DFT results

Task: estimate the r2SCAN+DMFT at 600 K with a fixed double counting, paramagnetic, with an assumed rate for phonons result for Sr₇LaV₄O₁₆ in P4mm (double counting: fixed, bands: r2scan, kelvin: 600) (remark: with mostly assumed scattering).
Answer: electrical resistivity ρ of the paramagnetic phase at 600 K from DMFT 257 micro-ohm cm

Task: estimate the Meep, on r2SCAN+rVV10 result for Ga8Bi3Sb5 in P-4.
Answer: wire grid polarizer contrast ratio at 365 nm 66.5 dB and TM transmittance of the wire-grid polarizer at 365 nm 57 %